DFT results

With PBEsol, we obtain for Ca2Mg2PAsI2 in #10 a bulk modulus of 37 GPa. Calculations on Ag2Te in #19 with r2SCAN+D4 yield a calculated band gap of 0.16 eV. When Ag2Te (P21/c) is measured, the band gap is 0.06 eV.